| compound | symmetry | functional | remark | alloy formation enthalpy from the C2/m parent compounds K$_2$Pb$_2$S$_3$ and Rb$_2$Pb$_2$S$_3$ [meV/atom] |
|---|---|---|---|---|
| RbKPb2S3 | Cm | r2SCAN+SOC | doubtful: the cell and its end members may not have kept one structure | -0.369 |